First-principles data

bare α-Al2O3(1-102) slab, ordered monolayer of the alcohol C10H5F17O (R-OH → RO* + H*, R = 1H,1H,2H,2H-perfluorodecyl, H* on a surface anion) | rev-vdW-DF2 (remark: this kind of calculation missed its lab check) | SAM packing density with the lowest energy per adsorbate (2.05 vs 2.74 vs 3.08): 2.05 molecules/nm²
clean Ta(110), ordered monolayer of the carboxylic acid C8H8O2 (R-COOH → RCOO* + ½ H2, R = benzyl) | r²SCAN+rVV10 on rev-vdW-DF2 geometries (remark: this kind of calculation missed its lab check; at one density or more, a carboxylate has bent over, and binds through its carbon too) | SAM packing density with the lowest energy per adsorbate (3.72 vs 4.35 vs 5.21): 3.72 molecules/nm²
bare tetragonal SrTiO3(001), SrO-ended, ordered monolayer of the phosphonic acid C18H39O3P (R-PO(OH)2 → RPO3H* + H*, R = octadecyl, H* on a surface anion) | BEEF-vdW on rev-vdW-DF2 geometries (remark: this kind of calculation missed its lab check; at one density or more, protons moved, so the layer isn't quite the equation's product; at one density or more, includes a rearrangement of the surface) | SAM packing density with the lowest energy per adsorbate (2.2 vs 3.3 vs 4.95): 2.20 molecules/nm²
(0001) face of 4H-SiC fully covered with OH, one on each surface Si atom, ordered monolayer of the silanetriol C4H12O3Si (O-H* + R-Si(OH)3 → O-Si(OH)2R* + H2O, R = butyl) | BEEF-vdW on rev-vdW-DF2 geometries (remark: this kind of calculation missed its lab check; on the hexagonally stacked one of this polytype's two terraces; the silanes aren't cross-linked) | SAM packing density with the lowest energy per adsorbate (3.49 vs 4.07 vs 4.88): 3.49 molecules/nm²
bare Pt(111), ordered monolayer of the phosphonic acid C8H19O3P (R-PO(OH)2 → RPO3H* + ½ H2, R = octyl) | BEEF-vdW on rev-vdW-DF2 geometries (remark: this kind of calculation missed its lab check; at one density or more, includes a rearrangement of the surface) | SAM packing density with the lowest energy per adsorbate (3.75 vs 4.28 vs 5): 3.75 molecules/nm²
clean Al(111), ordered monolayer of the thiol C4H10S (R-SH → RS* + ½ H2, R = butyl) | optB88-vdW on rev-vdW-DF2 geometries (remark: this kind of calculation missed its lab check) | SAM packing density with the lowest energy per adsorbate (3.63 vs 4.15 vs 4.84): 3.63 molecules/nm²
clean Ag(111), ordered monolayer of the phosphonic acid C18H39O3P (R-PO(OH)2 → RPO3* + H2, R = octadecyl) | rev-vdW-DF2 (remark: this kind of calculation missed its lab check) | SAM packing density with the lowest energy per adsorbate (3.47 vs 3.97 vs 4.63): 3.47 molecules/nm²
pristine m-ZrO2(-111), ordered monolayer of the thiol C6H5F9S (R-SH → RS* + H*, R = 1H,1H,2H,2H-perfluorohexyl, H* on a surface anion) | rev-vdW-DF2 (remark: this kind of calculation missed its lab check; at one density or more, protons moved, so the layer isn't quite the equation's product) | energetically most favourable coverage on a per-molecule basis, of 2.25 and 3.38: 2.25 molecules/nm²